When the (114) surface of BiCuOS (space group P4/nmm) is calculated with r²SCAN, the specific surface energy is 0.60 J m⁻².

We ran r²SCAN on the (113) surface of LaYPd5Si2 (space group P4/mmm) and found that its E_vac − EF is 3.86 eV.

When Sr11P6O2 (space group No. 115) is calculated with r²SCAN, the V/N is 28.1 Å3/atom.

We ran r²SCAN on AlHfSbO6 (space group No. 102) and found that its bulk modulus B is 221 GPa.

We ran r²SCAN on Sc3Ti6C8 (space group No. 162) and found that its ΔHf is -0.83 eV per atom.

We ran r²SCAN+rVV10 on ordered Sn0.5Ge0.5Te (space group No. 6) and found that its V/N is 30.1 Å3/atom.

We ran the study of adsorption in BEEF-vdW (on RPBE's structures) on a (001) slab of La2PrInSbAs2 (space group No. 129) (slab: large) and found that its σ_BEEF-vdW(ΔE_ads(H)) is 0.09 eV, its σ(E_ads) of CO from the BEEF-vdW ensemble is 0.16 eV and its standard deviation of E_ads(H) − E_ads(CO) over the BEEF-vdW ensemble is 0.14 eV.

We ran r²SCAN on ScMg3 (space group No. 221) and found that its V/N is 22.8 Å3/atom.